First-principles data

DFT (PBEsol) run on NiTeS, neutral Ni vacancy in a sheet, 36-atom cell (remark: doubtful) finished: E_vac − E_F = 4.37 eV
rev-vdW-DF2 run on RbSrCl2Br in P4/mbm, (101) surface, 9.4 Å film finished: ionization potential (IP) = 6.77 eV